First-principles data

crystal	space group	case	theory	remark	electron affinity [eV]
Sr2LuNbO6 double perovskite(0 1 0)	-	d_slab = 8.7 Å	PBEsol	-	2.8
strontium copper oxide SrCuO4	P-1, no. 2	(0 0 1) surface, d_slab = 6.1 Å	r2SCAN	-	5.0
silver bismuth fluoride AgBiF4	P4/mmm, no. 123	(1 0 1) surface, d_slab = 13.0 Å	HSE06	-	3.6
Zn2SiF8	C2/m	(010) surface, 9.7 Å film	r2SCAN+D3(BJ)	-	4.3
GaSiO3(11-20)	P-31m, no. 162	d_slab = 4.7 Å	HSEsol	doubtful: the cells may differ in a second way, such as a distortion that only some of them made, so their differences needn't come from the stated change	3.2
SrZnOTe(1 0 0)	Cmc21, no. 36	d_slab = 6.4 Å	PBEsol	-	2.6
In2SeS	Pmn21	(110) surface, 7.6 Å film	mBEEF	-	4.8
NaPoSe2(1 1 0)	I41/amd, no. 141	d_slab = 8.4 Å	HSE06	-	4.0
In2Ga2BAs5	R3m	(11-20) surface, 6.0 Å film	r2SCAN	-	4.4
Pb3Sn2Se4Te	R3m	(11-20) surface, 6.5 Å film	r2SCAN	-	3.9
AuAsO4	I-4	(100) surface, 9.0 Å film	r2SCAN	-	6.2
Na2TlPS4(1 0 0)	I-42m, no. 121	d_slab = 3.5 Å	PBEsol	-	3.6